Calculated properties

At the HSEsol level, neutral zirconium on the silver site (Zr_{Ag}) in AlAgZr₂ [P4/mmm] (supercell of 32 atoms) shows an electronic DOS in a window of about ±0.4 eV centered on the Fermi energy of 0.624 states/eV per atom.
According to HSEsol, a lead dopant on a vanadium site (Pb_{V}) in Pd₃V [Pm-3m] (x_Pb = 12.5%) (remark: not the ground state) has an electronic DOS in a window of about ±0.4 eV centered on the Fermi energy of 0.421 states/eV per atom, a spin polarisation near the Fermi level of 26.44 %, a total magnetic moment per cell of 12.09 Bohr magnetons and a largest atomic spin magnetic moment of 2.034 Bohr magnetons.
At the optB86b-vdW level, CuAg₅Mg₂ [Pbam] shows an electronic DOS in a window of about ±0.4 eV centered on the Fermi energy of 0.290 states/eV per atom.
At the HISS level, a neutral missing nitrogen atom (v_{N}) (next to 6 Nb) in Nb₂Ta₃N₅ [P-6m2] (supercell of 40 atoms) shows an electronic DOS in a window of about ±0.4 eV centered on the Fermi energy of 0.133 states/eV per atom.
According to GGA-PBEsol, a neutral In interstitial in CaLa3In12 [P4/mmm] (32-atom cell) has an electronic DOS in a window of about ±0.4 eV centered on the Fermi energy of 0.479 states/eV per atom.
At the HSE03 level, neutral zinc on the germanium site (Zn_{Ge}) in ZnAg₂GeTe₄ [I-42m] (supercell of 32 atoms) shows an electronic DOS in a window of about ±0.4 eV centered on the Fermi energy of 0.261 states/eV per atom.
According to r2SCAN+SOC, Zr₂Hf₄C₅ [R-3m] has an electronic DOS in a window of about ±0.4 eV centered on the Fermi energy of 0.360 states/eV per atom.
At the r2SCAN+rVV10 level, Sc2ZrCoCu2Al3 [Amm2] shows an electronic DOS in a window of about ±0.4 eV centered on the Fermi energy of 0.786 states/eV per atom.